According to r2SCAN, Sn2PtPd3Gd2 [No. 156] has a magnetic moment at the Pt site of -0.04 μ_B.
According to r2SCAN+U, Cu2AgBaF8 [No. 82] has a magnetic moment at the Ag site of -0.31 μ_B.